Computed values

formula; symmetry; system; theory; remark; substitutional energy [eV]
tetragonal GaIn₇As₈; I4̄m2; substitutional P on the As site (next to 4 In), 1 out of 16; DFT (PBEsol); -; -0.03
tetragonal Al₄Ir₅Ta; P4/mmm; substitutional Nb on the Ta site, 1 out of 4; optB86b-vdW; doubtful: it includes the strain energy of another functional's geometry; 0.08
orthorhombic Rh₄TiLa₂Si₃; C222; substitutional Zn on the Si site (4-fold site), 1 out of 9; SOGGA; doubtful: it includes the strain energy of another functional's geometry; 1.59
Y2RhNi3Ga4; C222; Fe substituting for Ni (4-fold site), 1 in 9; DFT (PBEsol); -; 0.84
monoclinic Sn₄HfSe₁₀; C2/m; substitutional As on the Se site (site 4 of 5), 1 out of 20; rVV10; doubtful: it relaxed to a cell whose proportions differ from the given one's by over 8%; 1.23
triclinic Sn₂Ge₂Si₃; P1; substitutional As on the Si site (site 5 of 6), 1 out of 12; hybrid DFT (HSE06); doubtful: it includes the strain energy of another functional's geometry; 0.44
Ta4VMoC4; P-1; W substituting for Ta (site 2 of 2), 1 in 12; DFT (r2SCAN); -; 1.10
trigonal Ga₅In₃TeSe₇; P3m1; substitutional Al on the Ga site (site 3 of 5), 1 out of 15; rVV10; -; -0.38
Ti3AuH3; Pm-3n; Mo substituting for Ti, 1 in 12; hybrid DFT (HSE06); doubtful: it includes the strain energy of another functional's geometry; 1.21
2H-GaS; -; substitutional Sb on the Ga site, 1 out of 16; r2SCAN+rVV10; -; 2.83
monoclinic Ti₆Na₂O₁₃; C2/m; substitutional Cd on the Na site, 1 out of 4; hybrid DFT (HSE06); -; 3.10
monoclinic Cs₂GeSe₄; C2/m; substitutional Rb on the Cs site (site 2 of 2), 1 out of 12; hybrid DFT (HSE06); -; 0.17